Computed values

reaction CoCp2(g) + 2 Si2Cl6(g) + H2(g) → CoSi(s) + 3 SiCl4(g) + 2 CpH(g) / rev-vdW-DF2 (remark: this method missed its lab check, putting depositions too far uphill) / electronic reaction energy: -1.74 eV / reaction free energy with each gas at 1 bar (200 °C): -2.23 eV / reaction free energy with each gas at 1 bar (300 °C): -2.35 eV / reaction free energy with each gas at 1 bar (400 °C): -2.45 eV
reaction Hf(CH3)2Cp2(g) + 1/3 Si3H8(g) → HfSi(s) + 2 CpH(g) + 1/2 C2H4(g) + 1/3 H2(g) + CH4(g) / optB88-vdW//rev-vdW-DF2 (remark: this method missed its lab check, putting depositions too far uphill) / electronic reaction energy: 0.63 eV / reaction free energy with each gas at 1 bar (200 °C): -0.89 eV / reaction free energy with each gas at 1 bar (300 °C): -1.21 eV / reaction free energy with each gas at 1 bar (400 °C): -1.52 eV
the reaction Ti(N(CH3)2)3Cp(g) + [AlCl3]2(g) + 3 H2(g) → TiAl(s) + AlCp(g) + 3/2 HN(CH3)2(g) + 3/2 CH3NCH2(g) + 6 HCl(g) / optB88-vdW//rev-vdW-DF2 (remark: this method missed its lab check, putting depositions too far uphill) / electronic reaction energy: 11.96 eV / reaction free energy with each gas at 1 bar (200 °C): 8.03 eV / reaction free energy with each gas at 1 bar (300 °C): 7.26 eV / reaction free energy with each gas at 1 bar (400 °C): 6.50 eV
reaction Ru(chd)(CO)3(g) + 2 O2(g) → Ru(s) + C6H6(g) + 3 CO2(g) + H2O(g), chd: 1,3-cyclohexadiene / optB88-vdW//rev-vdW-DF2 (remark: this method missed its lab check, putting depositions too far uphill) / electronic reaction energy: -9.34 eV / reaction free energy with each gas at 1 bar (200 °C): -10.41 eV / reaction free energy with each gas at 1 bar (300 °C): -10.63 eV / reaction free energy with each gas at 1 bar (400 °C): -10.86 eV
reaction 2 Cu(hfac)(vtms)(g) → Cu(s) + Cu(hfac)2(g) + 2 vtms(g), hfac: hexafluoroacetylacetonate, vtms: vinyltrimethylsilane, SiC5H12 / RPBE//rev-vdW-DF2 (remark: this method missed its lab check, putting depositions too far uphill) / electronic reaction energy: 0.76 eV / reaction free energy with each gas at 1 bar (200 °C): -0.14 eV / reaction free energy with each gas at 1 bar (300 °C): -0.31 eV / reaction free energy with each gas at 1 bar (400 °C): -0.48 eV
reaction 3 WOF4(g) + 3/4 (CH3)3CNH2(g) → W(s) + 2 WF6(g) + 3 CO(g) + 33/8 H2(g) + 3/8 N2(g) / r2SCAN+rVV10//rev-vdW-DF2 (remark: this method missed its lab check, putting depositions too far uphill) / electronic reaction energy: 8.15 eV / reaction free energy with each gas at 1 bar (200 °C): 3.64 eV / reaction free energy with each gas at 1 bar (300 °C): 2.90 eV / reaction free energy with each gas at 1 bar (400 °C): 2.16 eV
conversion of one Ni(CO)<sub>4</sub>(g) with 4 H<sub>2</sub>O<sub>2</sub>(g) to Ni(s), releasing 4 CO<sub>2</sub>(g) and 4 H<sub>2</sub>O(g) / rev-vdW-DF2 (remark: this method missed its lab check, putting depositions too far uphill) / electronic reaction energy: -13.99 eV / reaction free energy with each gas at 1 bar (200 °C): -15.53 eV / reaction free energy with each gas at 1 bar (300 °C): -15.85 eV / reaction free energy with each gas at 1 bar (400 °C): -16.16 eV
the reaction MoI4(g) + 2 SiH4(g) → MoSi2(s) + 4 H2(g) + 2 I2(g) / RPBE//rev-vdW-DF2 (remark: this method missed its lab check, putting depositions too far uphill) / electronic reaction energy: -0.12 eV / reaction free energy with each gas at 1 bar (200 °C): -1.60 eV / reaction free energy with each gas at 1 bar (300 °C): -1.88 eV / reaction free energy with each gas at 1 bar (400 °C): -2.16 eV
reaction Rh(acac)(cod)(g) + 67/6 O3(g) → Rh(s) + 13 CO2(g) + 19/2 H2O(g), acac: acetylacetonate, cod: 1,5-cyclooctadiene / optB88-vdW//rev-vdW-DF2 (remark: this method missed its lab check, putting depositions too far uphill) / electronic reaction energy: -84.12 eV / reaction free energy with each gas at 1 bar (200 °C): -90.88 eV / reaction free energy with each gas at 1 bar (300 °C): -92.36 eV / reaction free energy with each gas at 1 bar (400 °C): -93.83 eV
the reaction 6 Al(C2H5)3(g) + 1/2 [ScI3]2(g) → Al3Sc(s) + 3 Al(C2H5)2I(g) + 6 C2H4(g) + 6 C2H6(g) / rev-vdW-DF2 (remark: this method missed its lab check, putting depositions too far uphill) / electronic reaction energy: 0.50 eV / reaction free energy with each gas at 1 bar (200 °C): -4.68 eV / reaction free energy with each gas at 1 bar (300 °C): -5.70 eV / reaction free energy with each gas at 1 bar (400 °C): -6.68 eV
reaction Mo2N(s) + MoO2Cl2(g) → MoCl2(s) + MoO2(s) + MoN(s) / RPBE//rev-vdW-DF2 (remark: this method missed its lab check, putting depositions too far uphill) / electronic reaction energy: -0.62 eV / reaction free energy with each gas at 1 bar (200 °C): 0.64 eV / reaction free energy with each gas at 1 bar (300 °C): 0.89 eV / reaction free energy with each gas at 1 bar (400 °C): 1.13 eV
conversion of TiI4(g) + 2 SiCl4(g) + 6 H2(g) into TiSi2(s) + 8 HCl(g) + 4 HI(g) / rev-vdW-DF2 (remark: this method missed its lab check, putting depositions too far uphill) / electronic reaction energy: 8.72 eV / reaction free energy with each gas at 1 bar (200 °C): 6.32 eV / reaction free energy with each gas at 1 bar (300 °C): 5.85 eV / reaction free energy with each gas at 1 bar (400 °C): 5.37 eV